First-principles data

HSE06 on r2SCAN geometries (VASP) gives Bi on P's site at the intrinsic stacking fault on (111) in InP [F-43m] (charge 0) (remark: not checked against measurements) a segregation energy (on the site nearest the fault plane, negative if bound) of -0.004 eV and a segregation energy (on the lowest site near the fault, negative if bound) of -0.006 eV.